Computed values

Crystal  Symmetry  System  Method  Remark  Energy of formation [eV]
zinc-blende AlP  F-43m  neutral Al-on-P antisite, 32-atom cell, P-rich  LDA  doubtful: it includes the strain energy of another functional's geometry  5.55
monoclinic GaB6As  C2  neutral B monovacancy (V_{B}) (site 12 of 12), vs. pure elements, 32 atoms/cell  GGA-PBE  -  2.64
cubic lutetium dihydride  -  neutral native Lu interstitial (Lu_{i}), Lu-rich case, periodic cell with 24 atoms  r2SCAN+rVV10  doubtful: it includes the strain energy of another functional's geometry  6.97
orthorhombic ordered W0.75Mo0.25Se2  Pmm2  neutral Se monovacancy (V_{Se}) (site 4 of 4), vs. pure elements, 24 atoms/cell  rev-vdW-DF2  -  3.09
MoNbS2Se2  P3m1  neutral Mo vacancy, 24-atom cell, from the pure elements  PET-OMat-S (machine-learned potential)  doubtful: it includes the strain energy of another functional's geometry  5.27
orthorhombic NiCo2Mn  Pmm2  neutral Co monovacancy (V_{Co}) (next to 6 Co, 4 Mn and 2 Ni), vs. pure elements, 32 atoms/cell  GGA-PBE  -  1.75
orthorhombic Pt2NbSi3  Pmc2_1  neutral Si monovacancy (V_{Si}) (next to 1 Nb, 5 Pt and 2 Si), vs. pure elements, 24 atoms/cell  GGA-PBEsol  -  3.11
rhombohedral Cu4SrAs2  R-3m  neutral Sr monovacancy (V_{Sr}), vs. pure elements, 28 atoms/cell  PET-OMat-S (machine-learned potential)  -  2.70
Ba2CoWO6  Fm-3m  neutral Co interstitial, 30-atom cell, from the pure elements  LDA  doubtful: it includes the strain energy of another functional's geometry  4.21
Ba2SnTiO6  Amm2  neutral Ba vacancy, 30-atom cell, from the pure elements  GGA-PBEsol  doubtful  9.21
H-phase AlTi2C  -  neutral Ti on the Al site (Ti_{Al}), vs. pure elements, 32 atoms/cell  GGA-PBEsol  -  1.29
B4 magnesia  -  neutral Mg monovacancy (V_{Mg}), O-rich case, periodic cell with 36 atoms  GGA-PBEsol  -  3.50
monoclinic SnTi2TaSe8  P2/m  neutral Li interstitial defect (Li_{i}), vs. pure elements, 24 atoms/cell  r²SCAN  doubtful: it includes the strain energy of another functional's geometry  -1.67
hexagonal TiCs2Ge3O9  P6_3/m  neutral O monovacancy (V_{O}) (next to 2 Ge), vs. pure elements, 30 atoms/cell  GGA-PBEsol  doubtful: it includes the strain energy of another functional's geometry  3.61
monoclinic NiPdGeSi  P2_1/m  neutral Ge monovacancy (V_{Ge}), vs. pure elements, 32 atoms/cell  GGA-PBEsol  -  1.69
pyrochlore Mn2Y2O7  -  neutral Y monovacancy (V_{Y}), vs. pure elements, 44 atoms/cell  GGA-PBEsol  -  11.20
rhombohedral Zr3HfCN3  R3m  neutral N monovacancy (V_{N}) (site 1 of 3), vs. pure elements, 32 atoms/cell  MACE-MPA-0 (machine-learned potential)  -  3.27
CaCl2-type GeO2  Pnnm  neutral Ge vacancy, under -1% of biaxial strain in the (100) plane, 24-atom cell, Ge-rich  optB86b-vdW  doubtful: it includes the strain energy of another functional's geometry  11.34
triclinic MnSb2Se4  P-1  neutral Mn monovacancy (V_{Mn}) (site 2 of 2), vs. pure elements, 28 atoms/cell  optB86b-vdW  not the ground state; doubtful: it includes the strain energy of another functional's geometry  0.79
LiRuIn2  Fm-3m  neutral Li vacancy, 32-atom cell, from the pure elements  r2SCAN+D3(BJ)  -  0.78
hexagonal dihafnium sulfide  P6_3/mmc  neutral S monovacancy (V_{S}), S-rich case, periodic cell with 24 atoms  PET-OMAD-S (machine-learned potential)  -  4.32
tetragonal Ti2BaAs2O  P4/mmm  neutral O monovacancy (V_{O}), vs. pure elements, 24 atoms/cell  SevenNet-0 (machine-learned potential)  -  5.25
Bi2MnTe4  -  neutral Te monovacancy (V_{Te}) (next to 3 Bi) in a sheet, vs. pure elements, 28 atoms/cell  PET-OMat-S (machine-learned potential)  -  1.35
monoclinic Ge3Si2C  Cm  neutral Si monovacancy (V_{Si}) (next to 2 C), vs. pure elements, 36 atoms/cell  MS2  doubtful: it includes the strain energy of another functional's geometry  2.05